PBE0-D3(BJ)//ωB97X-D3(BJ) gives the BH + H⁻ channel of DEA to gaseous BH2 (remark: not checked against measurements) a thermodynamic energy threshold E_thr at 0 K of 3.14 eV.